Within DD-RSH-CAM, titanium in an interstitial position (Ti_{i}) in α-NbO2 (remark: this charge state isn't settled) is found to have a distance from the Ti atom to its nearest neighbour, O (charge +5) of 2.03 Å, a distance from the Ti atom to its nearest neighbour, O (charge +1) of 1.98 Å and a distance from the Ti atom to its nearest neighbour, O (charge 0) of 2.05 Å.